Calculated properties

Task: estimate the constrained RPA (on r²SCAN's bands without spin) result for Ca2BiCrO6 (Cmc21) (bands: r2scan).
Answer: cRPA Hubbard U for the frontier d bands 3.8 eV, cRPA Hund's coupling J for the frontier d bands 0.39 eV, U/W (cRPA, frontier d bands) 18.27 and ratio of the intersite electron-transfer energy cost to the hopping-induced orbital broadening 13.79